{"compound": "4H-silicon carbide", "system": "Au interstitial migration, path: the lowest for long-range travel within one plane, charge -1", "method": "r²SCAN", "remark": "not checked against measurements", "barrier height for migration [eV]": 1.53}
{"compound": "nickel monosilicide", "space_group": "Pnma, orthorhombic", "system": "Ni vacancy (V_Ni)", "method": "RPBE", "remark": "the same calculation in r2SCAN missed its lab check on diffusion in compounds; a lower path may exist", "a-axis diffusion barrier [eV]": 2.25, "diffusion activation energy Q along the a axis, defect formation plus migration, stoichiometric composition at 300 °C [eV]": 3.47, "migration barrier along b [eV]": 1.82, "E_f + E_m for diffusion along [010], stoichiometric crystal at 300 °C [eV]": 3.05, "activation energy for migration along [001] [eV]": 2.25, "activation enthalpy for diffusion parallel to c, ΔH_f + ΔH_m, at stoichiometry and 300 °C [eV]": 3.47}
{"compound": "CoSi2", "space_group": "Fm-3m", "system": "Co-Si divacancy", "method": "r²SCAN", "remark": "this method missed its lab check on diffusion in compounds", "barrier height for migration [eV]": 0.97, "activation enthalpy of diffusion, ΔH_f + ΔH_m, at stoichiometry and 300 °C [eV]": 4.01}
{"compound": "molybdenum phosphide", "space_group": "P-6m2, hexagonal", "system": "vacancy-mediated migration of Co, on the P sublattice, in a pair with one P vacancy", "method": "r²SCAN", "remark": "not checked against measurements; an upper bound; activation energies built on it missed their lab check", "migration energy in the (001) plane [eV]": 1.85, "upper-bound activation energy for migration in three dimensions [eV]": 3.14, "highest saddle-point energy for solute jumps, relative to the most stable solute–vacancy pair [eV]": 0.63}
{"compound": "osmium monosilicide", "space_group": "Pm-3m, cubic", "system": "Si self-interstitial (Si_i)", "method": "r²SCAN", "remark": "this method missed its lab check on diffusion in compounds; uses lower magnetic states in which it wasn't relaxed", "barrier height for migration [eV]": 0.03, "activation enthalpy of diffusion, ΔH_f + ΔH_m, at stoichiometry and 300 °C [eV]": 6.82}
{"compound": "beta-gallium oxide", "system": "Mn interstitial migration, path: the lowest for long-range travel along one line, charge +3", "method": "r²SCAN", "remark": "not checked against measurements", "barrier height for migration [eV]": 0.57}
{"compound": "copper", "space_group": "Fm-3m, cubic", "system": "vacancy-mediated migration of Li, on the Cu sublattice, in a pair with one Cu vacancy", "method": "r²SCAN", "remark": "not checked against measurements", "3D migration barrier [eV]": 0.77, "highest saddle-point energy for solute jumps, relative to the most stable solute–vacancy pair [eV]": 0.30, "solute–vacancy binding energy (positive = attractive) [eV]": 0.04}
{"compound": "Ta4N3", "space_group": "I4/mmm, tetragonal", "system": "Al interstitial migration, atomically ordered alloy", "method": "optB86b-vdW on r2SCAN geometries", "remark": "not checked against measurements", "migration energy in the (001) plane [eV]": 3.12, "upper-bound activation energy for migration in three dimensions [eV]": 4.31, "solution energy at the highest saddle point, relative to bulk Al [eV]": 8.71}
{"compound": "TiSi2", "space_group": "Fddd", "system": "Ti-Si divacancy, with a the shortest axis and c the longest", "method": "RPBE", "remark": "the same calculation in r2SCAN missed its lab check on diffusion in compounds; a lower path may exist", "a-axis diffusion barrier [eV]": 1.45, "diffusion activation energy Q along the a axis, defect formation plus migration, stoichiometric composition at 300 °C [eV]": 5.61, "migration barrier along b [eV]": 1.45, "E_f + E_m for diffusion along [010], stoichiometric crystal at 300 °C [eV]": 5.61, "activation energy for migration along [001] [eV]": 1.45, "activation enthalpy for diffusion parallel to c, ΔH_f + ΔH_m, at stoichiometry and 300 °C [eV]": 5.61}
{"compound": "nickel monoaluminide", "space_group": "Pm-3m, cubic", "system": "vacancy-mediated migration of W, on the Ni sublattice, in a pair with one Ni vacancy", "method": "optB86b-vdW on r2SCAN geometries", "remark": "not checked against measurements; an upper bound; activation energies built on it missed their lab check", "3D migration barrier [eV]": 2.62, "highest saddle-point energy for solute jumps, relative to the most stable solute–vacancy pair [eV]": 2.62}
{"compound": "diffusion of the Sc self-interstitial in bulk L12 Al3Sc", "method": "GGA-PBEsol", "remark": "not checked against measurements; the defect's lowest form includes an antisite, and might come apart; a path might leave an antisite behind", "migration energy (E_m) [eV]": 0.82}
{"compound": "diffusion of the Ge interstitial or interstitialcy along the Σ5 (210)[001] symmetric tilt grain boundary in diamond-cubic Si", "system": "charge 0", "method": "HSE", "remark": "not checked against measurements", "migration energy barrier in the [001] direction [eV]": 0.83, "migration energy barrier in the [1-20] direction [eV]": 1.06, "migration barrier along the easiest direction, referenced to bulk [eV]": 0.15, "migration barrier in the easiest direction minus the bulk's, plus the segregation energy [eV]": -1.31}
{"compound": "rutile tin dioxide", "space_group": "P42/mnm, tetragonal", "system": "Mn interstitial migration, path: the lowest for long-range travel along one line, charge +3", "method": "GGA-PBEsol", "remark": "not checked against measurements", "barrier height for migration [eV]": 0.55, "migration volume ΔV_m = ∂E_m/∂P [Å^3]": 1.7}
{"compound": "the Rh vacancy on Si-terminated B20 RhSi(111)", "system": "ideal cut, lowest-energy termination", "method": "RPBE", "remark": "the same calculation in r2SCAN missed its lab check on pure metals' adatoms; a lower path may exist; this ideal face wouldn't be stable in equilibrium", "barrier height for migration [eV]": 1.86, "diffusion activation energy including the defect formation energy, for the stoichiometric crystal at 300 °C [eV]": 3.41}
{"compound": "body-centered cubic niobium", "system": "diffusion of Nb-site Mo via Nb vacancies, path: the lowest for long-range travel", "method": "GGA-PBEsol", "remark": "an unconfirmed saddle", "barrier height for migration [eV]": 1.13}
{"compound": "the Si vacancy on Y-terminated CrB-type YSi(010)", "system": "ideal cut, lowest-energy termination", "method": "GGA-PBEsol", "remark": "the same calculation in r2SCAN missed its lab check on pure metals' adatoms; uses lower magnetic states in which it wasn't relaxed; this ideal face wouldn't be stable in equilibrium", "activation energy for migration along [001] [eV]": 2.76, "Q_∥ (E_f + E_m) for diffusion parallel to [001], stoichiometric crystal at 300 °C [eV]": 4.67, "migration energy perpendicular to [001] [eV]": 3.45, "activation energy Q for diffusion transverse to [001], formation plus migration, at exact stoichiometry and 300 °C [eV]": 5.36}
{"compound": "baddeleyite-type hafnium oxide", "system": "B interstitial migration, path: the lowest for long-range travel along one line, charge +3", "method": "HSE", "remark": "not checked against measurements", "barrier height for migration [eV]": 0.69}
{"compound": "c-indium oxide", "system": "diffusion of O-site C via O vacancies, path: the lowest for long-range travel, charge 0", "method": "r²SCAN", "remark": "depends on the cell's size; not checked against measurements", "barrier height for migration [eV]": 2.01}
{"compound": "Al adatom on Al-terminated L12 Al3Zr(110)", "system": "most stable termination, unreconstructed", "method": "r²SCAN", "remark": "this method missed its lab check on pure metals' adatoms", "activation energy for migration along [001] [eV]": 0.87, "Q_∥ (E_f + E_m) for diffusion parallel to [001], stoichiometric crystal at 300 °C [eV]": 1.32, "saddle-point energy for migration along [001] relative to the path's lowest metastable state [eV]": 0.46, "migration energy perpendicular to [001] [eV]": 0.44, "activation energy Q for diffusion transverse to [001], formation plus migration, at exact stoichiometry and 300 °C [eV]": 0.90}
{"compound": "diffusion of the interstitial N in bulk CsCl-type RhAl", "method": "r²SCAN", "remark": "not checked against measurements", "migration energy (E_m) [eV]": 0.23}
{"compound": "hafnium monosilicide", "space_group": "Pnma, orthorhombic", "system": "V_Hf–V_Si complex", "method": "r²SCAN", "remark": "this method missed its lab check on diffusion in compounds", "migration barrier along b [eV]": 1.85, "E_f + E_m for diffusion along [010], stoichiometric crystal at 300 °C [eV]": 5.68}
{"compound": "tungsten disilicide", "space_group": "I4/mmm, tetragonal", "system": "vacancy-mediated migration of Al, on the Si sublattice, in a pair with one Si vacancy", "method": "PBEsol on r2SCAN geometries", "remark": "not checked against measurements; activation energies built on it missed their lab check", "migration energy in the (001) plane [eV]": 0.64, "upper-bound activation energy for migration in three dimensions [eV]": 1.80, "highest saddle-point energy for solute jumps, relative to the most stable solute–vacancy pair [eV]": 0.55}
{"compound": "Ta", "space_group": "Im-3m", "system": "Ru migration by the interstitial mechanism", "method": "PBEsol on r2SCAN geometries", "remark": "not checked against measurements; a lower path may be missing; activation energies built on it missed their lab check", "3D migration barrier [eV]": 0.23}
{"compound": "theta-TaN", "space_group": "P-6m2", "system": "Zn migration by the vacancy mechanism, path: the lowest for long-range travel within one plane, on Ta's site, paired with a vacancy of Ta", "method": "r²SCAN", "remark": "not checked against measurements", "barrier height for migration [eV]": 2.89, "migration volume ΔV_m = ∂E_m/∂P [Å^3]": 3.0, "strain derivative of the migration barrier for biaxial strain in the (001) plane (tensile positive) [meV/%]": -182, "lowest (signed) strain coefficient of the migration energy among orientations, under uniaxial tension along [100] [meV/%]": -99, "max. dE_m/dε over orientations (uniaxial stress ∥ [100], tensile ε > 0) [meV/%]": 5}